First-principles data

| compound | case | method | remark | gain in integrated IR intensity per cell, taken as that of one line of matching height [km/mol] |
|---|---|---|---|---|
| α-cristobalite SiO2(101) with a single-silanol density of 4.9 nm⁻² | gain peak (mostly the O-H stretch of OH bonded to Si) in the infrared difference spectrum (after less before, reacting groups only, field normal to the surface, 20 cm-1 line width) of the step O-SiMe3* + AlMe3 → O-AlMe2* + SiMe4 (earlier: SiMe3(NMe2) binds at O-H and loses NMe2 as HNMe2), 1.6 nm² cell | r2SCAN+rVV10 | not checked against measurements; the product may have lower forms | 52 |